Computed values

kappa-phase Zr₉Mo₄Co / r²SCAN / shear modulus: 37.7 GPa / Young's modulus: 103 GPa / Poisson ratio: 0.37 / density: 7.46 g/cm³ / hydrostatic bulk modulus: 135 GPa / universal anisotropy index: 0.04